C₆H₂B₂F₂Se₄ (P1̄) / rVV10 / E_form: -0.39 eV per atom
C4H11NO2S (Pmn21), +1.12% shear strain between [100] and [001] / rVV10 / conduction-band effective mass: 0.98 m_0
Hf3Zr3PtSb2 (P-62m) / LDA / calculated band gap: 0.00 eV
NaAlSe₂ (I4̄2d), -0.8% uniaxial strain along [110] / r2SCAN / conduction-band effective mass: 0.24 m_0
HfZn7 (Fm-3m) / HSE06 / density of electronic states g(E) within roughly 0.2 eV on either side of the Fermi level: 0.330 states/eV per atom
CrZn (Pm3̄m) / r2SCAN-L / average volume per atom: 14.4 Å³ per atom
RbTlZn2P2 (P-3m1) / PBEsol / calculated band gap: 0.48 eV
MnFeGe (P6₃/mmc), at 9 GPa / PBEsol / density of electronic states g(E) within roughly 0.2 eV on either side of the Fermi level: 0.719 states/eV per atom / spin polarisation near the Fermi level: 2.68 % / largest atomic spin magnetic moment: 2.165 μB
Mg8SeTe7 (Pmm2) / r2SCAN / conduction-band effective mass: 0.23 m_0
zirconium monosilicide (Cmmm) / LAK / density of electronic states g(E) within roughly 0.2 eV on either side of the Fermi level: 0.387 states/eV per atom / Fermi-surface average of v_F: 5.042 10⁵ m/s
V3Cr4Si (Pmmm) / SOGGA (remark: doubtful: it includes the strain energy of another functional's geometry) / E_form: -0.20 eV per atom
Y₃As₂ (R3̄m) / PBEsol / average volume per atom: 26.9 Å³ per atom